Computed values

[DFT (r2SCAN)] hexagonal InZr3N2 (P63/mmc): shear modulus = 103 GPa, elastic modulus (E) = 258 GPa
[DFT (r2SCAN)] triclinic Cu8Zn7Mo12O48 (P1): shear modulus = 29 GPa, elastic modulus (E) = 78 GPa